First-principles data

Crystal, Space group, Case, Functional, Remark, net magnetic moment μ [μB/atom]
cubic CoHfSi, No. 216, "(110) face, 6.1 Å thin film", DFT (PBE), -, 0.00
fct PtFe, -, "(110) face, 7.6 Å thin film", WC, -, 1.68
NiFe, C2/m, "(100) surface, 12.3 Å film", DFT (PBE), -, 1.68
monoclinic CrCl3, -, "two-dimensional crystal, 1-layer-thick film", rev-vdW-DF2, -, 0.75
orthorhombic CoFe3, No. 51, "(100) face, 4.0 Å thin film", DFT (LDA), -, 2.40
NiAu, C2/m, "(001) surface, 4.3 Å film", vdW-DF-C09, -, 0.29
rhombohedral NiCu5O8, No. 166, -, DFT (PBE), -, 0.27
MnO, -, "(001)-oriented film, thickness of about 11 Å, with substitution of the outermost Mn by Cu", DFT (PBEsol), -, 1.32
α-Fe, -, "(001) face, 21.2 Å thin film", DFT (PBE), -, 2.35
Mn2NiZn, P4/mmm, "(110) surface, 8.3 Å film", DFT (PBE), -, 2.01
hexagonal CuCo, No. 194, "(10-10) face, 8.6 Å thin film", DFT (PBEsol), -, 0.84
tetragonal Ni3Pd3FeV, No. 115, -, WC, -, 0.66
monoclinic Co3Ir2, No. 12, -, RPBE, -, 1.08
double perovskite WCuBa2O6, -, -, DFT (PBE), doubtful, 0.09
D019 Fe3Ge, -, "(0001) face, 4.2 Å thin film", DFT (PBEsol), -, 1.70
monoclinic Ni2CoFe3, No. 12, "(010) face, 3.6 Å thin film", DFT (PBEsol), -, 2.00
Al2CoIr, -, "(110)-oriented film, thickness of about 8 Å, with substitution of the outermost Al by Pt", DFT (PBEsol), -, 0.34
orthorhombic Ni2CoFeB2, No. 42, -, DFT (r2SCAN), -, 0.69
tetragonal MnCsP, No. 129, "(100) face, 5.7 Å thin film", DFT (PBEsol), -, 0.83
D019 GaFe3, -, "(0001) face, 4.1 Å thin film", DFT (PBE), -, 1.77
monoclinic Ni2Co6SiGe3, No. 6, -, SCAN, -, 0.39
orthorhombic NiPdCoFe3, No. 38, -, DFT (PBE), -, 1.77
rhombohedral FeCo, No. 166, "(10-10) face, 3.6 Å thin film", DFT (PBE), -, 2.29
orthorhombic VWO4, No. 65, "(010) face, 13.7 Å thin film", DFT (PBE), -, 0.36